First-principles data

La2SiN3 [C2/m] by DFT (r2SCAN) -> E_f -1.28 eV/atom